DFT results

At the PBE+D3(BJ) level, substitutional Bi on the Te site in rhombohedral Sb2Se2Te (R-3m) (1 in every 7 substituted) shows a theoretical gap between filled and empty levels of 0.000 eV.
At the rev-vdW-DF2 level, Si substituting for Sb in paraelectric SbSI (Pnma) (1 in 8) shows a theoretical gap between filled and empty levels of 0.380 eV.